Computed values

Q: What does at 0 K, r2SCAN give for the thallium terbium fluoride TlTbF4 [P3m1]?
A: The largest component of the clamped Pockels tensor is 4.26 pm/V, the max. n³r^S/ε (ε parallel to the field) is 1.52 pm/V and the constant-strain EO figure of merit n³r in the most favorable direction is 20.2 pm/V.

Task: estimate the r2SCAN result for SrNi2Ge [P63/mmc].
Answer: bulk modulus 81 GPa